| crystal | symmetry | functional | result |
|---|---|---|---|
| Cu3GaCr8Se16 | R3m | r²SCAN | log-log slope of magnetic moment versus volume 0.56; incompressibility K 79.5 GPa |
| La6Pd2Ga | Immm | r²SCAN | ρλ along the worst axis 29.7 ×10⁻¹⁶ Ω m² |
| Fe3(H2)4(PO4)2 | P-1 | r2SCAN+rVV10 | cell volume per atom 8.9 Å³ per atom |
| Tl2ErYSe4 | P2/m | r2SCAN+rVV10 | heat of formation -1.60 eV atom⁻¹ |
| RbLi2SeCl | I4mm | HSE | calculated direct gap E_g^dir 4.05 eV; calculated fundamental gap including spin–orbit effects 3.89 eV |
| Fr2CdZn3F12 | R-3m | r²SCAN | unscreened plasma frequency 1.52 eV; r.m.s. Fermi speed 2.52 ×10⁵ m/s; product of resistivity and mean free path 58.6 ×10⁻¹⁶ Ω m²; plasma frequency along the direction where it is lowest 1.24 eV; maximum plasma frequency 1.64 eV; best-axis ρλ 53.8 ×10⁻¹⁶ Ω m² |
| In4I3Cl | Cmmm | r2SCAN+rVV10 | shortest In–Cl distance 3.17 Å; shortest In–I distance 3.38 Å |
| Y2Pt4Zn3Al | P-4m2 | r²SCAN | cell volume per atom 18.1 Å³ per atom |
| V4GeAsN2 | P-6m2 | r²SCAN | unscreened plasma frequency 3.30 eV; r.m.s. Fermi speed 2.97 ×10⁵ m/s; product of resistivity and mean free path 15.1 ×10⁻¹⁶ Ω m²; plasma frequency along the direction where it is lowest 2.92 eV; maximum plasma frequency 3.48 eV; best-axis ρλ 12.6 ×10⁻¹⁶ Ω m² |
| Cd3SeS2 | Fdd2 | r2SCAN+rVV10 shifted to the HSE06 gap | RI (long-wavelength limit) 2.36; ion-clamped dielectric constant 5.58; refractive index at 589 nm 2.63; birefringence in the long-wavelength limit 0.001; birefringence Δn at 589 nm 0.009; direct absorption edge (α = 1 μm⁻¹) 1.92 eV |
| Y5In3S | P6_3/mcm | r²SCAN | avg. Bader charge (Y) 1.55 e; avg. Bader charge (In) -2.05 e; avg. Bader charge (S) -1.62 e |
| PdIn2Ga3 | P63/mmc | r²SCAN | unscreened plasma frequency 7.01 eV; r.m.s. Fermi speed 10.8 ×10⁵ m/s; product of resistivity and mean free path 11.4 ×10⁻¹⁶ Ω m²; plasma frequency along the direction where it is lowest 5.58 eV; maximum plasma frequency 7.63 eV; best-axis ρλ 10.0 ×10⁻¹⁶ Ω m² |